{"compound": "bare Ru(0001)", "system": "surface Ru atom (bonded to 9 Ru, and to Cl of the adsorbate; level with the adsorbate-free surface's top heavy atom; one of 6 alike) beside reacted InCl3 (split into ClIn (on Ru) and 2 × Cl (on Ru)), coverage 0.99 per nm²", "method": "PBEsol ΔSCF on r2SCAN+rVV10 geometries", "remark": "its lab check passed, but had no case like this; other products may be lower", "Ru 3d5/2 binding energy (referenced to the Fermi level, calibrated to one measured line) [eV]": 279.77, "Ru 3d5/2 core-level shift with respect to the substrate line [eV]": -0.23}